{"compound": "Bi2CrAlO6", "space_group": "R3", "method": "SevenNet-l3i5 (machine-learned potential)", "bulk modulus [GPa]": 119}
{"compound": "MgZn7S5Se3", "space_group": "P3m1, trigonal", "method": "PET-OMat-S+D3(BJ) (machine-learned potential)", "bulk modulus [GPa]": 68}
{"compound": "Nb5Mn", "space_group": "Cmmm", "method": "PBEsol", "bulk modulus [GPa]": 196}
{"compound": "CaSnPbTe3", "space_group": "Imm2", "method": "PET-OMAD-S (machine-learned potential)", "bulk modulus [GPa]": 39}
{"compound": "SrMoIr intermetallic", "space_group": "P4/nmm, tetragonal", "method": "HSE06", "bulk modulus [GPa]": 75}
{"compound": "LaPd4Zn intermetallic", "space_group": "Cmmm, orthorhombic", "method": "HISS", "bulk modulus [GPa]": 122}
{"compound": "Sc3N2S", "space_group": "Immm", "method": "PET-OMAD-S (machine-learned potential)", "bulk modulus [GPa]": 151}
{"compound": "Li2HgBr2I2", "space_group": "P1", "method": "PBEsol", "bulk modulus [GPa]": 12}
{"compound": "Sr2ScTaO6", "space_group": "P4/mmm", "method": "PBEsol", "bulk modulus [GPa]": 164}
{"compound": "In3GaAs3Sb", "space_group": "Pm, monoclinic", "method": "PBEsol", "bulk modulus [GPa]": 53}
{"compound": "TlGa4AlP6 (thallium gallium aluminum phosphide)", "space_group": "P3m1, trigonal", "method": "PBEsol", "bulk modulus [GPa]": 79}
{"compound": "BeCdHg2Te4 (beryllium cadmium mercury telluride)", "space_group": "I-4, tetragonal", "method": "PET-OMat-S (machine-learned potential)", "bulk modulus [GPa]": 38}
{"compound": "LaYGaAl intermetallic", "space_group": "F-43m, cubic", "method": "HSE12", "bulk modulus [GPa]": 61}
{"compound": "Al2BP2As", "space_group": "P3m1, trigonal", "method": "PET-MAD-S 1.6+D3(BJ) (machine-learned potential)", "bulk modulus [GPa]": 95}
{"compound": "TaNbV2C2 (tantalum niobium vanadium carbide)", "space_group": "P3m1, trigonal", "method": "PBEsol", "bulk modulus [GPa]": 240}
{"compound": "MgCd2BeTe4", "space_group": "Pm", "method": "PET-MAD-S 1.6 (machine-learned potential)", "bulk modulus [GPa]": 40}